DFT results

crystal & space group & case & method & remark & result \\
\hline
VFeSb & F$\bar{4}$3m & - & PBEsol & - & bulk modulus B$_0$ 179 GPa \\
MnPtSe$_3$S & - & two-dimensional (2D) nanosheet & LDA & doubtful: it includes the strain energy of another functional's geometry & formation energy per atom -0.3 eV atom⁻¹ \\